DFT results

| Compound | Case | Method | Remark | Areal density of contacts from the film's Mg to the electrode's Mo [per nm²] | Shortest length of contacts from the film's Mg to the electrode's Mo [Å] | Mean length of contacts from the film's Mg to the electrode's Mo [Å] |
|---|---|---|---|---|---|---|
| a shorted capacitor of wurtzite Zn0.67Mg0.33O (0001) between Mo-ended MoN(0001) electrodes | 8 cation planes thick, ordered alloy with zigzag chains of the rarer cation, NiAs-type MoN strained to fit the film, single domain, at the interface that the polarization points toward | r2SCAN+rVV10 | not checked against measurements; an interface reacted; the film reconstructed here | 14.7 | 2.79 | 3.21 |